DFT results

- TiNiSi2 (Pmn21), (100) surface, 7.6 Å film: r²SCAN workfunction 4.35 eV
- orthorhombic TaMoS₄ (Pmmn), sheet, 1 layer: LDA workfunction 6.12 eV
- IrNiGeSi (Pmm2), (110) surface, 4.5 Å film: r2SCAN+rVV10 workfunction 5.05 eV
- Th2S3-type Ti2O3 (Pnma), (001) surface, 4.1 Å film: AM05 workfunction 3.45 eV; vs measured: Ti2O3 (R-3c): work function = 3.9 eV (single crystal, (10-12) face, UHV cleaved)